Simulation summary

We ran r2SCAN+rVV10 on ordered In0.75Al0.25Sb (I-42m) and found that its F_vib(50 K) is 24 meV atom⁻¹, its F_vib(100 K) is 18 meV atom⁻¹, its F_vib(200 K) is -8 meV atom⁻¹, its F_vib(298 K) is -45 meV atom⁻¹, its F_vib(600 K) is -202 meV atom⁻¹ and its F_vib(1000 K) is -470 meV atom⁻¹.
We ran r2SCAN+U on MgMnV(PO4)2F2 (P-1) (evaluated at temperature T = 600 K) and found that its median free path ℓ of the phonons that carry heat is 3.9 nm, its median group velocity of heat-carrying phonons is 3.4 km/s and its median lifetime of heat-carrying phonons is 1.3 ps.
When Sr2AuF6 (strontium gold fluoride) (Cmce) is calculated with r2SCAN, the mean on-site force constant Φ_ii of Sr is 128 N/m, the mean on-site force constant Φ_ii of Au is 250 N/m and the mean on-site force constant Φ_ii of F is 83 N/m.
When mobile electrons in LiDyGe (lithium dysprosium germanide) (P-62m) is calculated with r2SCAN + spin-orbit coupling (remark: The undoped crystal's own electrons and holes change the coefficient by 10 μV/K or more up to 10¹⁹ per cm³ at 300 K, up to 10²⁰ at 600 K and up to 10²⁰ at 900 K, and the second set's often at heavier doping and lower temperature too. Those values hang on the overlap, and on giving electrons and holes the same relaxation time. r2SCAN can close a real gap. In the DFT code and without spin-orbit coupling, HSE06 gives these bands no gap), the Seebeck coefficient (1e+18 cm⁻³ doping, 300 K) is -42 μV/K, the Seebeck coefficient (1e+19 cm⁻³ doping, 300 K) is -46 μV/K, the Seebeck coefficient (1e+20 cm⁻³ doping, 300 K) is -50 μV/K and the Seebeck coefficient (1e+21 cm⁻³ doping, 300 K) is -12 μV/K.
When gamma-silver sulfide iodide is calculated with r2SCAN (remark: signs depend on the cell's orientation), the d33 coefficient for second-harmonic generation is 31.6 pm/V, the d11 coefficient for second-harmonic generation is 16.0 pm/V, the d31 coefficient for second-harmonic generation is 3.08 pm/V and the d22 coefficient for second-harmonic generation is 0.90 pm/V.
We ran r2SCAN on half-Heusler HfIrSb (F-43m) and found that its static k value is 20.
When SrGe(PO4)2 (C2/m) is calculated with HSE06, the optical dielectric constant is 2.73, the refr. index is 1.65, the birefringence δ is 0.022, the R (below E_g) is 0.060 and the optical polarizability is 12.8 Å³ per formula unit.
When holes in intermetallic PrCoAl4 (Pmma) is calculated with r2SCAN + spin-orbit coupling (remark: The undoped crystal's own electrons and holes change the coefficient by 10 μV/K or more up to 10²¹ per cm³ at 300 K, up to 10²¹ at 600 K and up to 10²¹ at 900 K, and the second set's often at heavier doping and lower temperature too. Those values, of which some even have their sign reversed, hang on the overlap, and on giving electrons and holes the same relaxation time. In the DFT code and without spin-orbit coupling, HSE06 gives these bands no gap), the Seebeck coefficient (1e+18 cm⁻³ doping, 300 K) is -8 μV/K, the Seebeck coefficient (1e+19 cm⁻³ doping, 300 K) is -8 μV/K, the Seebeck coefficient (1e+20 cm⁻³ doping, 300 K) is -6 μV/K and the Seebeck coefficient (1e+21 cm⁻³ doping, 300 K) is 8 μV/K.
When monoclinic strontium cobalt tungstate (evaluated at temperature T = 600 K) is calculated with r2SCAN+U, the median free path ℓ of the phonons that carry heat is 9.1 nm, the median group velocity of heat-carrying phonons is 2.7 km/s and the median lifetime of heat-carrying phonons is 3.3 ps.
We ran r2SCAN + spin-orbit coupling on holes in Ba3Sc2O5F2 (I4/mmm) and found that its Seebeck coefficient (1e+18 cm⁻³ doping, 300 K) is 644 μV/K, its Seebeck coefficient (1e+19 cm⁻³ doping, 300 K) is 446 μV/K, its Seebeck coefficient (1e+20 cm⁻³ doping, 300 K) is 248 μV/K and its Seebeck coefficient (1e+21 cm⁻³ doping, 300 K) is 70 μV/K.
When C6H8BKN4 (Cmc21) is calculated with r2SCAN+rVV10 and r2SCAN, the elastic modulus c11 is 17.0 GPa, the elastic modulus c12 is 7.3 GPa, the elastic modulus c13 is 7.5 GPa, the elastic modulus c22 is 18.5 GPa, the elastic modulus c23 is 10.7 GPa and the elastic modulus c33 is 20.4 GPa.
We ran r2SCAN+rVV10 on Ta2Te3 (C2/m) (remark: without LO-TO splitting) and found that its highest Γ-point phonon frequency is 219 1/cm.